When Ca<sub>4</sub>MgAl<sub>2</sub>Si<sub>3</sub>O<sub>14</sub> in No. 1 is calculated with DFT-r2SCAN, the nearest neighbours (Si–O) is 1.60 Å, the nearest neighbours (Al–O) is 1.71 Å, the nearest neighbours (Mg–O) is 1.90 Å and the nearest neighbours (Ca–O) is 2.27 Å. We ran DFT-r2SCAN on Ba<sub>3</sub>NiSn<sub>4</sub> in No. 59 and found that its states at the Fermi level is 0.68 per eV per atom. We ran DFT-r2SCAN on Bi<sub>2</sub>PdNpO<sub>8</sub> in No. 12 and found that its formation energy is -1.6 eV/atom. We ran DFT-r2SCAN on Pd<sub>2</sub>PtAu in No. 160 and found that its width of hyperbolic range is 0.00 eV and its mean interband ε2 from 800 to 2500 nm is 52. We ran DFT-r2SCAN on Li5AlS4 in Pmmn and found that its electron density of states mass is 0.50 m_e, its effective density of conduction states at 300 K is 8.9e+18 per cm³, its distance to the next conduction band is 0.06 eV, its hole mass is 1.5 m_e, its hole density of states mass is 2.5 m_e and its effective density of valence states at 300 K is 1e+20 per cm³. We ran DFT-r2SCAN on AgInGa<sub>2</sub> in No. 12 and found that its nearest neighbours (Ag–Ga) is 2.69 Å and its nearest neighbours (In–Ga) is 2.80 Å. When RbK2OBr in P4/mmm, #123 is calculated with r²SCAN+rVV10, the quadrupole coupling size (K) is 14.6 MHz, the highest NQR line (K) is 7.32 MHz, the field gradient Vzz (O) is -0.65 ×10²¹ V/m², the field gradient's asymmetry (O) is 0.00, the quadrupole coupling size (O) is 0.401 MHz and the highest NQR line (O) is 0.120 MHz. We ran DFT-r2SCAN on Sc<sub>3</sub>PtGa<sub>2</sub>Al<sub>3</sub> in No. 189 and found that its electrons per atom (filled shells, Sc 3d) is 1.8, its band centre from the Fermi level (filled shells, Sc 3d) is -2.05 eV, its electrons per atom (filled shells, Pt 5d) is 9.0, its band centre from the Fermi level (filled shells, Pt 5d) is -4.43 eV, its electrons per atom (filled shells, Ga 4s) is 1.1 and its band centre from the Fermi level (filled shells, Ga 4s) is -7.01 eV. We ran DFT-r2SCAN on SrHfO3 in Cmcm and found that its gap slope with pressure is 17.6 meV/GPa, its calculated gap slope with log volume is -2.94 eV, its calculated least direct gap slope with log volume is -3.11 eV and its hydrostatic bulk modulus is 167 GPa. We ran DFT-r2SCAN on NaPr<sub>2</sub>(SO<sub>4</sub>)<sub>2</sub>F<sub>3</sub> in No. 15 and found that its volume is 13 Å³/atom. When ScGe<sub>3</sub> in No. 63 is calculated with DFT-r2SCAN, the volume is 18 Å³/atom. When LiHfAu in No. 129 is calculated with DFT-r2SCAN, the resistivity times mean free path along worst axis is 14.6 ×10⁻¹⁶ Ω m². When BaY<sub>5</sub>Ag<sub>6</sub> in No. 65 is calculated with DFT-r2SCAN, the interband ε2 (0.5 eV) is 74, the interband ε2 (0.75 eV) is 44, the interband ε2 (1 eV) is 26, the interband ε2 (1.25 eV) is 13, the interband ε2 (1.5 eV) is 6.9 and the interband ε2 (2 eV) is 6.5. We ran DFT-r2SCAN on CaYPd<sub>4</sub>Ga<sub>2</sub> in No. 187 and found that its elastic constant (C11) is 156 GPa, its elastic constant (C12) is 91.0 GPa, its elastic constant (C13) is 53.9 GPa, its elastic constant (C33) is 104 GPa and its elastic constant (C44) is 32.2 GPa. We ran r²SCAN + spin-orbit coupling on K<sub>3</sub>TeO<sub>3</sub>F<sub>3</sub> in No. 146 and found that its valence spin splitting is 5 meV and its conduction spin splitting is 0.00 meV. We ran DFT-r2SCAN on La<sub>2</sub>CuZnAl<sub>6</sub> in No. 99 and found that its unscreened plasma energy of free electrons is 3.34 eV, its least unscreened plasma energy over polarisations is 2.31 eV, its lowest plasmon is 13.53 eV, its plasmonic quality −ε1/ε2 at 633 nm is 0.02, its sunlight absorbed by an opaque piece is 39 % and its daylight through a 10 nm film is 17 %. We ran r²SCAN+rVV10 on Rb2NiS2 in Immm and found that its electron density of states mass is 4.2 m_e, its effective density of conduction states at 300 K is 2.2e+20 per cm³, its distance to the next conduction band is 2.21 eV, its hole mass is 2.4 m_e, its hole density of states mass is 4.4 m_e and its effective density of valence states at 300 K is 2.4e+20 per cm³. When Y8Si3Te3S in R-3m is calculated with r²SCAN+rVV10, the nearest neighbours (Y–Si) is 2.83 Å, the nearest neighbours (Y–S) is 2.89 Å and the nearest neighbours (Y–Te) is 3.09 Å. When NaBa<sub>3</sub>PaO<sub>6</sub> in No. 167 is calculated with DFT-r2SCAN, the electron density of states mass is 32 m_e, the effective density of conduction states at 300 K is 4.4e+21 per cm³, the distance to the next conduction band is 0.00 eV, the hole mass is 6.1 m_e, the hole density of states mass is 13 m_e and the effective density of valence states at 300 K is 1.2e+21 per cm³. When K<sub>2</sub>MnSb<sub>2</sub>Se<sub>6</sub> in No. 12 is calculated with r²SCAN+rVV10, the formation energy is -0.7 eV/atom. When La2AgAu3Ge4 in P-4m2 is calculated with DFT-r2SCAN, the volume is 21 Å³/atom. We ran r²SCAN+rVV10 shifted to the HSE06 gap on GaSeF in No. 58 and found that its refractive index at long wavelengths is 2.18, its electronic permittivity is 4.77, its refractive index at 589 nm is 2.27, its birefringence at long wavelengths is 0.254, its birefringence at 589 nm is 0.299 and its Abbe number is 19. When Zn<sub>2</sub>Al<sub>3</sub>CrO<sub>8</sub> in No. 166 is calculated with r²SCAN+U shifted to the HSE06 gap, the refractive index at 589 nm (across c) is 1.82 and the refractive index at 589 nm (along c) is 1.87. We ran DFT-r2SCAN on Mn<sub>2</sub>FeAuN in No. 123 and found that its reflectance (450 nm) is 39 %, its reflectance (550 nm) is 47 %, its reflectance (633 nm) is 48 % and its reflectance (650 nm) is 47 %.